Simulation summary

formula & space group & functional & result \\
\hline
Cl$_{4}$Fr$_{2}$Sn & I4/mmm & r2SCAN+rVV10 & mean Bader basin volume V$_{Bader}$ of Fr 44.8 Å^3; mean Bader basin volume V$_{Bader}$ of Sn 20.7 Å^3; mean Bader basin volume V$_{Bader}$ of Cl 35.4 Å^3 \\
Mg$_{3}$RhSc$_{4}$ & P4/mmm & DFT-r2SCAN & mean Bader basin volume V$_{Bader}$ of Sc 16.1 Å^3; mean Bader basin volume V$_{Bader}$ of Mg 25.3 Å^3; mean Bader basin volume V$_{Bader}$ of Rh 32.1 Å^3 \\
Pt$_{7}$Sn$_{2}$Sr$_{3}$ & R$\bar{3}$m & DFT-r2SCAN & mean Bader basin volume V$_{Bader}$ of Sr 17.7 Å^3; mean Bader basin volume V$_{Bader}$ of Pt 22.7 Å^3; mean Bader basin volume V$_{Bader}$ of Sn 17.3 Å^3 \\
Y2Ni4Zn5 & Fmmm & DFT-r2SCAN & mean Bader basin volume V$_{Bader}$ of Y 15.8 Å^3; mean Bader basin volume V$_{Bader}$ of Ni 16.0 Å^3; mean Bader basin volume V$_{Bader}$ of Zn 15.4 Å^3 \\
NaAcNbN3 & C2/c & DFT-r2SCAN & mean Bader basin volume V$_{Bader}$ of Na 7.6 Å^3; mean Bader basin volume V$_{Bader}$ of Ac 23.0 Å^3; mean Bader basin volume V$_{Bader}$ of Nb 11.1 Å^3; mean Bader basin volume V$_{Bader}$ of N 16.3 Å^3 \\
Al$_{3}$Ni$_{2}$Pd & P4/mmm & DFT-r2SCAN & mean Bader basin volume V$_{Bader}$ of Ni 18.0 Å^3; mean Bader basin volume V$_{Bader}$ of Pd 20.9 Å^3; mean Bader basin volume V$_{Bader}$ of Al 6.2 Å^3 \\
BaF$_{6}$O$_{4}$Zr$_{3}$ & Fm$\bar{3}$m & DFT-r2SCAN & mean Bader basin volume V$_{Bader}$ of Ba 21.3 Å^3; mean Bader basin volume V$_{Bader}$ of Zr 9.6 Å^3; mean Bader basin volume V$_{Bader}$ of O 11.3 Å^3; mean Bader basin volume V$_{Bader}$ of F 12.0 Å^3 \\
CCoLi$_{3}$O$_{7}$P & P2$_{1}$/m & r2SCAN+U & mean Bader basin volume V$_{Bader}$ of Li 3.4 Å^3; mean Bader basin volume V$_{Bader}$ of Co 9.5 Å^3; mean Bader basin volume V$_{Bader}$ of C 3.3 Å^3; mean Bader basin volume V$_{Bader}$ of P 2.7 Å^3; mean Bader basin volume V$_{Bader}$ of O 15.0 Å^3 \\
C30H24F6N8O8S2Zn & P-1 & r2SCAN+rVV10 & mean Bader basin volume V$_{Bader}$ of Zn 9.1 Å^3; mean Bader basin volume V$_{Bader}$ of C 9.2 Å^3; mean Bader basin volume V$_{Bader}$ of O 17.1 Å^3; mean Bader basin volume V$_{Bader}$ of N 13.9 Å^3; mean Bader basin volume V$_{Bader}$ of H 5.6 Å^3; mean Bader basin volume V$_{Bader}$ of S 4.9 Å^3 \\
Sr2Ca3Ga4 & P21/c & DFT-r2SCAN & mean Bader basin volume V$_{Bader}$ of Sr 23.6 Å^3; mean Bader basin volume V$_{Bader}$ of Ca 16.9 Å^3; mean Bader basin volume V$_{Bader}$ of Ga 43.5 Å^3 \\
Al$_{2}$Ga$_{2}$O$_{9}$Sb$_{2}$ & Pbam & DFT-r2SCAN & mean Bader basin volume V$_{Bader}$ of Ga 8.5 Å^3; mean Bader basin volume V$_{Bader}$ of Al 3.2 Å^3; mean Bader basin volume V$_{Bader}$ of Sb 19.0 Å^3; mean Bader basin volume V$_{Bader}$ of O 13.4 Å^3 \\
TiTaGaC & P63mc & DFT-r2SCAN & mean Bader basin volume V$_{Bader}$ of Ti 9.6 Å^3; mean Bader basin volume V$_{Bader}$ of Ta 13.8 Å^3; mean Bader basin volume V$_{Bader}$ of Ga 20.0 Å^3; mean Bader basin volume V$_{Bader}$ of C 11.9 Å^3 \\